{"formula": "wolframite-type ZnMoO4", "case": "Sn at the Mo position, 1 in 4", "xc": "DFT (PBEsol)", "net spin moment of the cell [μB]": 2, "largest spin moment on one atom [μB]": 0.344}